First-principles data

When trigonal Ba3MgIr2O9 [P-3m1] is calculated with r2SCAN meta-GGA, the F_vib including zero-point energy at 50 K is 56 meV/atom, the F_vib including zero-point energy at 100 K is 54 meV/atom, the F_vib including zero-point energy at 200 K is 43 meV/atom, the F_vib including zero-point energy at 298 K is 23 meV/atom, the F_vib including zero-point energy at 600 K is -75 meV/atom and the F_vib including zero-point energy at 1000 K is -262 meV/atom.
We ran r2SCAN+U on CrVO4-type TiPO4 [Cmcm] and found that its Ti root mean square displacement (1D RMSD) at 0 K is 0.040 Å, its P root mean square displacement (1D RMSD) at 0 K is 0.038 Å and its O root mean square displacement (1D RMSD) at 0 K is 0.054 Å.
We ran r2SCAN+rVV10 and r2SCAN on BaY2Se4 [Pnma] and found that its dominant Raman mode frequency is 178 cm^-1, its percentage contribution of the strongest mode to the total integrated Raman intensity is 17, its Raman scattering efficiency S of the strongest mode is 150 ×10⁻⁹ per cm per sr, its Raman scattering efficiency integrated over the whole spectrum is 900 ×10⁻⁹ per cm per sr and its average electronic permittivity ε_el is 6.17.
When Ba2BiFeS5 [Pnma] (at 300 K) is calculated with r2SCAN+rVV10, the 100 × F_cubic/F_harmonic at classical thermal displacements is 20, the percentage contribution of four-phonon processes to the scattering of heat-carrying phonons is 5 and the percentage of lattice thermal conductivity from wave-like tunnelling is 9.
We ran r2SCAN+rVV10 on orthorhombic La2Te2S [Cmc21] (600 K) and found that its 50% quantile of the κ_L-weighted phonon frequency distribution is 36 cm^-1 and its 90% quantile of the κ_L-weighted phonon frequency distribution is 93 cm^-1.
We ran HSE06+SOC on mobile electrons in monoclinic Ca2P2Se6 [P21/c] and found that its Seebeck coefficient S at T = 300 K and doping concentration 1e+18 cm⁻³ is -617 μV/K, its Seebeck coefficient S at T = 300 K and doping concentration 1e+19 cm⁻³ is -420 μV/K, its Seebeck coefficient S at T = 300 K and doping concentration 1e+20 cm⁻³ is -230 μV/K and its Seebeck coefficient S at T = 300 K and doping concentration 1e+21 cm⁻³ is -87 μV/K.
When orthorhombic SnO [Pmn21] is calculated with r2SCAN+SOC, the intrinsic thermopower at 900 K with a scattering rate proportional to the density of states is -784 μV/K.
We ran r2SCAN meta-GGA on monoclinic RbLu(SO4)2 [P2/c] and found that its ε(0) is 6.5.
We ran HSE06+SOC on valence-band holes in tetragonal ADA (NH6AsO4) (remark: The holes are so heavy that they may hop rather than move in bands, which the calculation assumes) and found that its Seebeck coefficient S at T = 600 K and doping concentration 1e+18 cm⁻³ is 848 μV/K, its Seebeck coefficient S at T = 600 K and doping concentration 1e+19 cm⁻³ is 650 μV/K, its Seebeck coefficient S at T = 600 K and doping concentration 1e+20 cm⁻³ is 451 μV/K and its Seebeck coefficient S at T = 600 K and doping concentration 1e+21 cm⁻³ is 252 μV/K.
We ran r2SCAN+U on orthorhombic Rb2Pd3US6 [Fmmm] (remark: without LO-TO splitting) and found that its highest-frequency Γ mode without LO–TO splitting is 348 cm^-1.
We ran r2SCAN+SOC on valence-band holes in monoclinic SrBiO2(NO3) [Cm] and found that its Seebeck coefficient S at T = 300 K and doping concentration 1e+18 cm⁻³ is 604 μV/K, its Seebeck coefficient S at T = 300 K and doping concentration 1e+19 cm⁻³ is 406 μV/K, its Seebeck coefficient S at T = 300 K and doping concentration 1e+20 cm⁻³ is 215 μV/K and its Seebeck coefficient S at T = 300 K and doping concentration 1e+21 cm⁻³ is 69 μV/K.
When hexagonal KCuTe [P63/mmc] is calculated with HSE06 hybrid DFT, the ε_∞ is 5.71, the refr. index is 2.39, the linear birefringence is 0.612, the normal-incidence reflectance below the band gap is 0.168 and the electronic polarizability volume is 12.2 Å³ per formula unit.